Computed values

- diamond-cubic Ge (Fd-3m), S on Ge's site next to a vacancy of Ge, in its lowest form at each charge: DD-r2SCAN lowest diagonal component of the elastic dipole tensor in its principal axes, for charge state +1 and a Fermi level at the valence band edge (positive if it swells the crystal) -17.1 eV, intermediate principal component of the defect elastic dipole in charge state +1, Fermi energy at the valence-band maximum, positive for a defect that expands the host -6.7 eV, largest principal elastic dipole component, q = +1, Fermi level referenced to and set at the VBM (positive sign for lattice dilation) 4.2 eV
- Cl_O in amorphous In-Ga-Zn-O (In:Ga:Zn = 2:1:2), charge +1, as a chloride ion, with Cl bonded to In at 2.59 Å, Zn at 2.66 Å, Zn at 2.74 Å, In at 2.76 Å: r²SCAN (remark: a learned potential made the glass) highest harmonic vibrational frequency of the defect atoms (host fixed) 227 cm^-1, Bader charge on that Cl atom -0.66 e
- Nb atom occupying an Ru site in amorphous Ru37Ta37N26, mean value over the sites sampled: RPBE on r2SCAN geometries (remark: not checked against measurements; a learned potential made the glass; some hops end in hardly any well; only 1 site gave a value; sites were chosen for an easy hop of the host's atom) Em into a neighbouring V_Ru 1.35 eV, activation energy of the vacancy hop relative to that of Ru itself (difference in barriers minus vacancy binding) -0.63 eV
- adsorbed Al(C2H5)2Cl on Al-terminated Al3Ta(110): rev-vdW-DF2 (remark: this method missed its lab check on binding energies; some starts fell apart, so it may be short-lived) harmonic free energy of adsorption at 10 Pa and 300 °C -0.03 eV, harmonic free energy of adsorption at 10 Pa and 400 °C 0.25 eV